Simulation summary

Q: What does HSE06+D3(BJ) give for WMo2S5Te [Cm]?
A: The average electron effective mass is 0.60 m_0.